First-principles data

| Compound | Space group | Case | Method | Computed band gap [eV] | experiment |
|---|---|---|---|---|---|
| AlP2 | P6/mmm | - | GGA-PBEsol | 0.00 | - |
| zinc-blende BN | - | at 8 GPa | GGA-PBE | 4.49 | BN (cubic, F-43m) at ambient pressure: band gap = 6.1 eV |